According to rev-vdW-DF2//r2SCAN+rVV10, the MoCl5/Si(100) adsorption system, bare p(2×2) substrate with buckled dimers (coverage 0.85 per nm², reacted: split into MoCl3 (on Si) and 2 × Cl (on Si), 2 Mo-Cl bonds opened) (remark: the same calculation in r2SCAN+rVV10 missed its lab check; other products may be lower) has a reactive adsorption energy from the gas (negative if exothermic) of -4.86 eV.

At the rev-vdW-DF2//r2SCAN+rVV10 level, atomic H adsorbed on amorphous SiO2 with 2.1 OSiMe3 and 2.1 OH per nm² (coverage 0.69 per nm², reacted: CH4 (with CH3 from the surface, unbound)) (remark: not checked against measurements; one small patch, and a learned potential made the glass; the surface is metastable, as it has a lower form; other products may be lower) shows a reactive adsorption energy from the gas (negative if exothermic) of -0.98 eV.

At the HSE06-D3//r2SCAN+rVV10 level, HF(ads) on bare monoclinic-phase HfO2(001) (coverage 0.95 per nm², reacted: split into F (on Hf) and H (on O), 1 F-H bond opened) (remark: not checked against measurements; the surface is metastable, as it has a lower form) shows a reactive adsorption energy from the gas (negative if exothermic) of -3.14 eV.

At the r2SCAN+rVV10 level, SiCl4 adsorbate on a clean InP(110) substrate (coverage 0.68 per nm², reacted: split into SiCl3 (on P) and Cl (on In), 1 Si-Cl bond opened) (remark: this method missed its lab check; other products may be lower) shows a reactive adsorption energy from the gas (negative if exothermic) of -1.49 eV.

At the r2SCAN+rVV10 level, Zn(C2H5)2 adsorbate on the bare Mo(110) surface (coverage 0.89 per nm², reacted: split into ZnC2H5 (on Mo) and C2H5 (on Mo), 1 Zn-C bond opened) (remark: this method missed its lab check; other products may be lower) shows a reactive adsorption energy from the gas (negative if exothermic) of -2.92 eV.

At the HSE06-D3//r2SCAN+rVV10 level, SiCl4 on alpha-Al2O3(0001) bearing 5.1 singly coordinated OH and 5.1 bridging OH per nm² (coverage 0.73 per nm², reacted: split into SiOHCl3 (with OH from the surface, unbound) and Cl (on Al), 1 Si-Cl bond opened) (remark: not checked against measurements; other products may be lower) shows a reactive adsorption energy from the gas (negative if exothermic) of -1.49 eV.

According to r2SCAN+rVV10, the HBr adsorption complex on O-terminated TiN(111), with the O overlayer continuing the N sublattice at 1 ML and one third of its atoms bonded to H (coverage 1.08 per nm², reacted: split into Br (unbound) and H (on O), 1 Br-H bond opened) (remark: not checked against measurements; an idealized termination; other products may be lower) has a reactive adsorption energy from the gas (negative if exothermic) of -0.73 eV.

According to r2SCAN+rVV10, trisilylamine adsorbed on amorphous InGaZnO4 with 6.9 OH per nm² (coverage 0.86 per nm², reacted: split into Si3NH8 (on O) and H (on Ga), 1 Si-H bond opened) (remark: not checked against measurements; one small patch, and a learned potential made the glass; the surface is metastable, as it has a lower form; other products may be lower) has a reactive adsorption energy from the gas (negative if exothermic) of -1.92 eV.